Simulation summary

r2SCAN+U+rVV10 gives Cr18Si5O33(CH3)5(BO3) in No. 143 a largest local moment of 2.41 μ_B, a magnetization of 0.00 T and an energy gain of the FM state over the most stable alternative spin configuration of -85 meV per magnetic atom.

a fit to the RPA's screening (on r2SCAN's bands) predicts that enargite-type Cu3PS4 has an inverse screening length of 1.32 Å⁻¹.

r2SCAN+rVV10 gives Cs2Cu3InTe4 in Ibam a ρ_calc of 6.02 g/cm3, an energy relative to competing phases of 49 meV atom⁻¹ and a cohesive energy E_c of 3.24 eV/atom.

r2SCAN meta-GGA gives a (110)-oriented surface of OsLa2C in No. 127 a surface formation energy of 0.80 J/m^2.

r2SCAN meta-GGA predicts that Sn2Mo in No. 180 has a net magnetic moment μ of 0.00 μB per atom.

the study of a defect (r2SCAN, along one configuration coordinate) predicts that copper-site nickel (NiCu) in HfHgCuNaO4 in No. 10 has an acceptor emission bandwidth at RT of 0.49 eV and a defect Huang-Rhys factor S of 9.7.

r2SCAN meta-GGA predicts that Si4O8Se in No. 1 has an atomic volume of 15.7 A^3/atom.

r2SCAN+rVV10 predicts that RbTaMoSe4 in Pmm2 has an atomic volume of 25.3 A^3/atom.

DFT (PBEsol) gives a (100)-oriented surface of PtTa in No. 51 a WF of 4.96 eV.

r2SCAN+rVV10 predicts that TaBaO3 in No. 221 has a bulk modulus of 201 GPa.

r2SCAN+rVV10 predicts that a (110)-oriented surface of Cs2Te2 in No. 55 has a surface formation energy of 0.30 J/m^2.

r2SCANh gives TcW7Lu15PbO48 in No. 1 (remark: the magnetic order is undecided) a largest local moment of 0.97 μ_B.

the study of adsorption in HSE06+D4 (starting from r2SCAN+rVV10's structures) predicts that a (100)-oriented surface of RhSiTe in No. 14 (slab: large) has an adsorption energy E_ads of CO calculated using HSE06 with the D4 dispersion correction of -1.57 eV.

r2SCAN+U gives TiSnO4 in Pmma a ρ_calc of 5.07 g/cm3 and an energy relative to competing phases of 67 meV atom⁻¹.

r2SCAN meta-GGA gives a (100)-oriented surface of Zr2LaN4 in No. 227 (remark: perhaps lowered by a distortion) a surface formation energy of 1.26 J/m^2.

r2SCAN+rVV10 predicts that Ba2NF in No. 166 has a net magnetic moment μ of 0.00 μB per atom.

r2SCAN+rVV10 gives a (110)-oriented surface of Ni3Ce3Sb4 in No. 220 (remark: on (110), N next to Ce and Ni, H to Ni) a ΔE‡(NH3* dissociation, this run's XC functional) of 0.89 eV.

r2SCAN meta-GGA gives ScGd7Si6O24 in No. 146 a formation energy from the elements of -3.44 eV/atom.

HSE06 hybrid DFT gives Cs6Li5AlAs2Te2Se2 in Pma2 a computed E_gap of 2.04 eV.

r2SCAN+U gives SnNi2O4 in No. 227 a ρ_calc of 6.38 g/cm3 and an energy relative to competing phases of 65 meV atom⁻¹.

r2SCAN meta-GGA predicts that Al6Mn2Zr3Sc in No. 156 has a ρ_calc of 4.66 g/cm3, an energy relative to competing phases of 4 meV atom⁻¹, a cohesive energy E_c of 4.62 eV/atom and a total density of states (TDOS) at E_F of 0.46 per eV per atom.

HSE06 hybrid DFT predicts that K4Na14Ba9O18 in P4mm has a computed minimum direct band gap of 3.06 eV.

r2SCAN+rVV10 predicts that ThPt2La4Te8 in No. 82 has an atomic volume of 31.1 A^3/atom.

DFT (PBEsol) predicts that a (111)-oriented surface of Al2NbMg in No. 123 has a surface formation energy of 1.19 J/m^2.